Simulation summary

When Al(CH3)Cl(a) → AlCl(a) + CH3(a) on the molybdenum (321) surface is calculated with harmonic transition-state theory on r2SCAN+rVV10//rev-vdW-DF2 (remark: the same calculation in rev-vdW-DF2 missed its lab check on barriers), the base-10 logarithm of the forward reaction rate constant in s⁻¹ at 200 °C is 10.6, the base-10 logarithm of the forward reaction rate constant in s⁻¹ at 300 °C is 10.9, the base-10 logarithm of the forward reaction rate constant in s⁻¹ at 400 °C is 11.1 and the lg(k_rev/s⁻¹) at 300 °C, site-normalised, unit coverages is 3.5.
We ran transition-state theory on HSE06-D3(BJ)//r2SCAN+rVV10 with a ωB97M-V cluster correction on the etch step (*O)2GeF2 + HCl(g) → (*O)GeClF2 + *OH (HCl breaking the Ge-O back bond; once the site has reacted with 1 HF; Ge in place of the reacting Si atom) on hydroxylated α-cristobalite SiO2(101) (4.9 OH/nm², single silanols) (1.63 nm² cell) (remark: r2SCAN+rVV10 missed its lab check on barriers) and found that its log₁₀ of the barrier-crossing rate (s⁻¹ per free site) from the gas phase at 25 °C and 1 Torr is -10.6, its log₁₀ of the barrier-crossing rate (s⁻¹ per free site) from the gas phase at 250 °C and 1 Torr is -5.1, its log₁₀ of the barrier-crossing rate (s⁻¹ per free site) from the gas phase at 600 °C and 1 Torr is -2.0, its log10 of the rate constant in s⁻¹ for reaction from the adsorbed state at 25 °C is -6.4, its log10 of the rate constant in s⁻¹ for reaction from the adsorbed state at 250 °C is 1.5 and its log10 of the rate constant in s⁻¹ for reaction from the adsorbed state at 600 °C is 5.8.
When t-Hf0.5Zr0.5O2:Ga (P42/nmc) with 6.25% Ga on the cation sublattice and 1.56% charge-compensating V_O on the O sublattice (clamped to the polar phase's (111) plane at +3% biaxial strain, in its own lowest orientation, one quasi-random Hf15Zr15Ga2O63 cell) is calculated with DFT-PBEsol (remark: the same calculation in r2SCAN+rVV10 missed its lab check; the tetragonal cell is distorted, and is tetragonal only on average), the energy with respect to the monoclinic-phase film is 27.0 meV per formula unit.
When the dissociation of adsorbed NH3 into adsorbed NH2 and H on Ru(0001) with 1.3 preadsorbed ethylbenzene molecules per nm² (1.59 nm² cell, PhEt: ethylbenzene) is calculated with RPBE//rev-vdW-DF2 (remark: not checked against measurements), the surface reaction energy ΔE, each adsorbate in its own cell is -0.02 eV.
When adsorbed C2H4 on Si-terminated TaSi2(10-12) is calculated with optB88-vdW//rev-vdW-DF2 (remark: the same calculation in rev-vdW-DF2 missed its lab check on binding energies), the ΔG of adsorption at 200 °C and a pressure of 10 Pa, harmonic adsorbate model is 0.27 eV, the ΔG of adsorption at 300 °C and a pressure of 10 Pa, harmonic adsorbate model is 0.53 eV and the ΔG of adsorption at 400 °C and a pressure of 10 Pa, harmonic adsorbate model is 0.79 eV.
We ran RPBE//r2SCAN+rVV10 on the removal of one surface atom as SiHF2(g) on Si(110) with a full top-site H termination (one H per top Si atom) after adsorbing 1.6 HF per nm² (1.25 nm² cell) (remark: not checked against measurements; a rebuilt layer, which a real surface needn't reach; an upper bound) and found that its energy required for removal at the least strongly held site found, any ligands being taken from the surface is 2.43 eV.
When a vacant O site next to Sn at the Hf position in monoclinic hafnium oxide in P2_1/c (on the O site with 3 Hf neighbours at a mean 2.08 Å, net spin 1 μB at charge +1 and 0 μB at charge 0) is calculated with HSE06 + one-dimensional multiphonon theory (remark: one charge is never the lowest (negative U); the host also self-traps holes; such values missed their lab check badly, and real capture can be far faster), the direct multiphonon hole capture cross-section at 300 K, charge state 0 is 5.2e-20 cm², the direct multiphonon hole capture cross-section at 150 K, charge state 0 is 5.8e-21 cm², the direct multiphonon hole capture cross-section at 450 K, charge state 0 is 3.4e-19 cm², the C_p (300 K, direct multiphonon capture, defect charge q = 0 before capture) is 3.4e-13 cm³/s and the thermal activation energy of σ_p near 300 K, hole capture by the defect in charge state 0 is 0.11 eV.
When an Ir(111) substrate with a pseudomorphic Fe coating (1 monolayer) is calculated with r2SCAN+rVV10, the workfunction is 4.76 eV, the shortest interfacial bond length to substrate Ir is 2.60 Å, the average Bader charge of the first-layer atoms is 0.31 e, the abs(m_s) per atom in the topmost layer, Hirshfeld partitioning is 3.13 Bohr magnetons and the E_d − E_F of the surface layer is -1.34 eV.
We ran DFT-PBEsol on (Al, H) co-doped rutile TiO2 (1 Ti-site Al and 1 interstitial H in 8 f.u.) (lowest arrangement found, (101) film clamped to the lattice of SnO2, space group P1) (remark: not checked against measurements; for one orientation of the dopants) and found that its energy cost of straining the stress-free cell is 116.9 meV per formula unit, its mean in-plane stress (positive for tension) is 9.8 GPa, its in-plane epitaxial strain applied through basal lattice constant a (positive for tension) is 3.97 % and its in-plane misfit strain from the c lattice constant (tensile positive) is 9.43 %.
We ran optB88-vdW//r2SCAN+rVV10 on the reaction O-H* + Ru(dmbd)(CO)3 → O-Ru(CO)3(dmbd·H)* (Ru(dmbd)(CO)3 = tricarbonyl(2,3-dimethylbutadiene)ruthenium) on OH- and NH-terminated β-Si3N4(0001) (6.0 OH/nm², 6.0 NH/nm²) (1.50 nm² cell) (remark: r2SCAN+rVV10 missed its lab check on barriers; the saddle may be that of another motion; the slab has a lower form) and found that its activation barrier relative to the adsorbed state is 1.18 eV and its apparent barrier (transition state vs. separated reactants) is 0.38 eV.
When the reaction Ga(C2H5)* + 2 F* → Ga vacancy + GaF2(C2H5)(g) at a top Ga atom (originally bonded to 5 F) on fivefold site on the (01-12) surface of GaF3 (2.01 nm² cell) is calculated with rev-vdW-DF2//r2SCAN+rVV10 (remark: not checked against measurements; a state may be metastable), the energy change on desorption of the etch product is 2.94 eV.
When interstitial H near the interface of amorphous HfO2 on amorphous In2O3 (2.1 Å into the amorphous In2O3 from interface 2, bonded to 1 O at charge +1, bonded to 1 In at charge -1) is calculated with DFT-HSE06 (remark: one site in one model), the M_tot (spin) for charge state +1 is 0.00 Bohr magnetons, the d(H–O), shortest bond of the H atom, q = +1 is 0.971 Å and the intrinsic atomic orbital charge, H atom, q = +1 is 0.38 e.